Calculated properties

Crystal, Symmetry, Functional, Enthalpy of formation [eV/atom]
monoclinic Cs3 La3 S1 Te5, Cm, MACE-MPA-0 (machine-learned potential), -1.57